Computed values

## GeSe2 in #72, neutral Se vacancy (V_Se), Se-rich
r2SCAN+rVV10 results
defect formation energy: 1.8 eV

## CdAlAsSe in #160, neutral Al vacancy (V_Al), Al-rich
r2SCAN+rVV10 results
remark: ends as Se on Al's site beside a vacancy of Se
defect formation energy: 4.4 eV

## trirutile V2WO6, neutral vanadium vacancy (Vac_V), V-rich
r2SCAN+U results
defect formation energy: 4.8 eV

## inverse perovskite Sc3InN, neutral In vacancy (V_In), In-rich
DFT-r2SCAN results
defect formation energy: 4.5 eV

## Mg2Ir5GeB2 in #127, neutral Ge vacancy (V_Ge), Ge-rich
DFT-r2SCAN results
defect formation energy: 1.4 eV

## β-GaS in P63/mmc, neutral Ga vacancy, Ga-rich
r2SCAN+rVV10 results
defect formation energy: 3.4 eV

## zincblende GaN in #216, neutral Ga vacancy (V_Ga), Ga-rich
DFT-r2SCAN results
defect formation energy: 7.4 eV

## UPt3 in #194, neutral U vacancy (V_U), U-rich
DFT-r2SCAN results
defect formation energy: 4.9 eV

## IrBi2 in #14, neutral Ir vacancy (V_Ir), Ir-rich
r2SCAN+rVV10 results
defect formation energy: 1.3 eV

## Sc3C4 in P4/mnc, neutral C vacancy, site 4e at 0 0 0.46, C-rich
DFT-r2SCAN results
defect formation energy: 0.3 eV

## LiMg2Tl in #225, neutral Mg vacancy (V_Mg), Mg-rich
DFT-r2SCAN results
defect formation energy: -0.5 eV

## witherite (BaCO3) in Pnma, neutral O vacancy, site 8d at 0.08 0.04 0.82, O-rich
DFT-r2SCAN results
defect formation energy: 4.9 eV

## beta-AgGaO2, neutral Ag vacancy (V_Ag), Ag-rich
DFT-r2SCAN results
defect formation energy: 1.3 eV

## CaIrO3 in #62, neutral O vacancy (V_O), site 4c at 0.46 0.25 0.61, O-rich
DFT-r2SCAN results
defect formation energy: 3.7 eV

## Mn3Sn2 in #62, neutral Mn vacancy (V_Mn), site 4c at 0.09 0.25 0.12, Mn-rich
DFT-r2SCAN results
defect formation energy: 0.2 eV

## La3BiO3 in C2/m, neutral La vacancy, site 4i at 0.13 0 0.9, La-rich
DFT-r2SCAN results
defect formation energy: 3.2 eV

## TiSn7O16 in #71, neutral Ti vacancy (V_Ti), Ti-rich
DFT-r2SCAN results
defect formation energy: 16.3 eV

## SrMnSbF in #129, neutral F vacancy (V_F), F-rich
DFT-r2SCAN results
defect formation energy: 6.5 eV

## ordered AlSb0.5As0.5 in #115, neutral Sb vacancy (V_Sb), Sb-rich
r2SCAN+rVV10 results
defect formation energy: 3.4 eV

## YCo9Si2 in #141, neutral Si vacancy (V_Si), Si-rich
DFT-r2SCAN results
defect formation energy: 2.5 eV

## ScNi2Si2 in #139, neutral Ni vacancy (V_Ni), Ni-rich
DFT-r2SCAN results
defect formation energy: 1.5 eV

## ordered GeTe0.875Se0.125 in #160, neutral Ge vacancy (V_Ge), site 9b at 0.16 0.84 0.83, Ge-rich
r2SCAN+rVV10 results
defect formation energy: 0.1 eV

## 6H-BaRuO3, neutral O vacancy (V_O), site 6h at 0.51 0.03 0.25, O-rich
DFT-r2SCAN results
defect formation energy: 3.4 eV

## SnSeS in #186, neutral Se vacancy (V_Se), Se-rich
r2SCAN+rVV10 results
defect formation energy: 1.8 eV

## La4MgIr in #216, neutral La vacancy (V_La), site 24f at 0.31 0 0, La-rich
DFT-r2SCAN results
defect formation energy: 1.5 eV

## CoCrO4 in #63, neutral O vacancy (V_O), site 8f at 0 0.25 0.04, O-rich
r2SCAN+U results
defect formation energy: 3.2 eV

## Sr5Nb4O15 in P-3c1, neutral O vacancy, site 12g at 0.1 0.33 0.44, O-rich
DFT-r2SCAN results
defect formation energy: 6.0 eV

## TaAs in #109, neutral As vacancy (V_As), As-rich
DFT-r2SCAN results
defect formation energy: 4.5 eV

## ordered Ge0.125Si0.875O2 in #152, neutral Ge vacancy (V_Ge), Ge-rich
DFT-r2SCAN results
defect formation energy: 10.9 eV

## kesterite Ag2ZnGeS4 in I-4, neutral Ag vacancy, site 2c at 0 0.5 0.25, Ag-rich
DFT-r2SCAN results
defect formation energy: 1.0 eV

## EuMgSi in #62, neutral Si vacancy (V_Si), Si-rich
DFT-r2SCAN results
defect formation energy: 2.2 eV

## Ge2SiO6 in #15, neutral O vacancy (V_O), site 8f at 0.25 0.05 0.71, O-rich
DFT-r2SCAN results
defect formation energy: 3.2 eV